DFT results

We ran r²SCAN on rhombohedral Y3Rh8Pd (R3m, #160) and found that its nearest neighbours (Rh–Rh) is 2.60 Å, its nearest neighbours (Rh–Pd) is 2.87 Å and its nearest neighbours (Y–Rh) is 2.93 Å. When rhombohedral MgCo4O8 (R3m, #160) is calculated with r2SCAN+U, the nearest neighbours (Co–O) is 1.82 Å and the nearest neighbours (Mg–O) is 2.02 Å. When tetragonal LiAgNp2O2Te2 (P-4m2, #115) is calculated with r²SCAN, the nearest neighbours (Np–O) is 2.38 Å, the nearest neighbours (Ag–Te) is 2.82 Å and the nearest neighbours (Li–Te) is 2.82 Å. When rhombohedral EuUO4 (R-3m, #166) is calculated with r²SCAN, the nearest neighbours (U–O) is 2.07 Å and the nearest neighbours (Eu–O) is 2.44 Å. We ran r2SCAN+rVV10 on rhombohedral CsBiZn2Br8 (R-3, #148) and found that its nearest neighbours (Zn–Br) is 2.32 Å, its nearest neighbours (Bi–Br) is 2.87 Å and its nearest neighbours (Cs–Br) is 3.87 Å. When trigonal CaAt2 (calcium astatide) (P-3m1, #164) is calculated with r2SCAN+rVV10, the nearest neighbours (Ca–At) is 3.23 Å. When cubic RhPd7 (Fm-3m, #225) is calculated with r²SCAN, the nearest neighbours (Pd–Pd) is 2.76 Å and the nearest neighbours (Rh–Pd) is 2.76 Å. When monoclinic Rb2In2SnO6 (C2/m, #12) is calculated with r²SCAN, the nearest neighbours (Sn–O) is 2.10 Å, the nearest neighbours (In–O) is 2.20 Å and the nearest neighbours (Rb–O) is 2.87 Å. When trigonal Mg7In4Sn (P-3m1, #164) is calculated with r²SCAN, the nearest neighbours (Mg–In) is 3.07 Å and the nearest neighbours (Mg–Sn) is 3.08 Å. When orthorhombic Fr(NH3)NH2 (Pnma, #62) is calculated with r²SCAN, the nearest neighbours (N–H) is 1.02 Å and the nearest neighbours (Fr–N) is 3.12 Å. We ran r²SCAN on tetragonal YMg4Rh5 (P4/mmm, #123) and found that its nearest neighbours (Mg–Rh) is 2.68 Å and its nearest neighbours (Y–Rh) is 2.86 Å. When trigonal Ce2PoO6 (P-3m1, #164) is calculated with r²SCAN, the nearest neighbours (Po–O) is 2.34 Å and the nearest neighbours (Ce–O) is 2.35 Å. We ran r²SCAN on rhombohedral TbAl3 (terbium trialuminide) (R-3m, #166) and found that its nearest neighbours (Al–Al) is 2.70 Å and its nearest neighbours (Tb–Al) is 3.02 Å. We ran r²SCAN on orthorhombic Y4In5S13 (Pbam, #55) and found that its nearest neighbours (In–S) is 2.46 Å and its nearest neighbours (Y–S) is 2.76 Å. When triclinic Y13Al2 (P-1, #2) is calculated with r²SCAN, the nearest neighbours (Y–Al) is 3.07 Å and the nearest neighbours (Y–Y) is 3.33 Å. We ran r2SCAN+rVV10 on triclinic NaScSn2F8 (P-1, #2) and found that its nearest neighbours (Sc–F) is 1.99 Å, its nearest neighbours (Sn–F) is 2.07 Å and its nearest neighbours (Na–F) is 2.17 Å. We ran r2SCAN+rVV10 on tetragonal PrAs (praseodymium arsenide) (P4/mmm, #123) and found that its nearest neighbours (Pr–As) is 3.20 Å. We ran r²SCAN on monoclinic NdGaGe2O7 (P2_1/c, #14) and found that its nearest neighbours (Ge–O) is 1.71 Å, its nearest neighbours (Ga–O) is 1.85 Å and its nearest neighbours (Nd–O) is 2.37 Å. We ran r²SCAN on orthorhombic Ca2NiPd2 (Immm, #71) and found that its nearest neighbours (Ni–Pd) is 2.53 Å and its nearest neighbours (Ca–Pd) is 2.95 Å. When tetragonal FeNi15Al4 (P4/mmm, #123) is calculated with r²SCAN, the nearest neighbours (Fe–Ni) is 2.47 Å, the nearest neighbours (Ni–Ni) is 2.47 Å and the nearest neighbours (Ni–Al) is 2.49 Å. When monoclinic V8Cr2Co (C2/m, #12) is calculated with r²SCAN, the nearest neighbours (V–Cr) is 2.48 Å, the nearest neighbours (V–V) is 2.50 Å and the nearest neighbours (V–Co) is 2.52 Å. When rhombohedral Ta3Mo(PO4)6 (R3, #146) is calculated with r2SCAN+U, the nearest neighbours (P–O) is 1.49 Å, the nearest neighbours (Ta–O) is 1.94 Å and the nearest neighbours (Mo–O) is 2.10 Å. We ran r²SCAN on monoclinic Co2Ni2Pt3 (C2/m, #12) and found that its nearest neighbours (Co–Co) is 2.39 Å, its nearest neighbours (Co–Ni) is 2.40 Å, its nearest neighbours (Co–Pt) is 2.60 Å and its nearest neighbours (Ni–Pt) is 2.61 Å. We ran r²SCAN on monoclinic PuGeOSe2 (P2_1/m, #11) and found that its nearest neighbours (Pu–O) is 2.31 Å and its nearest neighbours (Ge–Se) is 2.60 Å. We ran r2SCAN+U+rVV10 on rhombohedral Li2CaMnI6 (R3, #146) and found that its nearest neighbours (Li–I) is 2.90 Å, its nearest neighbours (Mn–I) is 2.90 Å and its nearest neighbours (Ca–I) is 3.08 Å. When tetragonal BaSrZn2F8 (I-4, #82) is calculated with r²SCAN, the nearest neighbours (Zn–F) is 1.91 Å, the nearest neighbours (Sr–F) is 2.50 Å and the nearest neighbours (Ba–F) is 2.63 Å. When triclinic C26H24Cd2N6O14 (P-1, #2) is calculated with r2SCAN+rVV10, the nearest neighbours (H–O) is 0.97 Å, the nearest neighbours (H–C) is 1.08 Å, the nearest neighbours (N–O) is 1.22 Å, the nearest neighbours (C–O) is 1.25 Å, the nearest neighbours (N–C) is 1.33 Å and the nearest neighbours (C–C) is 1.37 Å. When V2FePt8 (C2/m) is calculated with r²SCAN, the nearest neighbours (V–Pt) is 2.66 Å and the nearest neighbours (Fe–Pt) is 2.70 Å. When triclinic Mn3CrSn2(PO4)6 (P1, #1) is calculated with r2SCAN+U, the nearest neighbours (P–O) is 1.49 Å, the nearest neighbours (Mn–O) is 1.89 Å, the nearest neighbours (Cr–O) is 1.92 Å and the nearest neighbours (Sn–O) is 2.06 Å. We ran r²SCAN on hexagonal Sm2Co7B3 (P6/mmm, #191) and found that its nearest neighbours (Co–B) is 2.06 Å, its nearest neighbours (Co–Co) is 2.43 Å and its nearest neighbours (Sm–Co) is 2.89 Å. When rhombohedral Ac2SiI2 (R-3m, #166) is calculated with r2SCAN+rVV10, the nearest neighbours (Ac–Si) is 3.19 Å and the nearest neighbours (Ac–I) is 3.42 Å. When monoclinic C12H15IO6 (P2_1, #4) is calculated with r2SCAN+rVV10, the nearest neighbours (H–O) is 0.97 Å, the nearest neighbours (C–H) is 1.08 Å, the nearest neighbours (C–O) is 1.37 Å, the nearest neighbours (C–C) is 1.39 Å and the nearest neighbours (C–I) is 2.09 Å.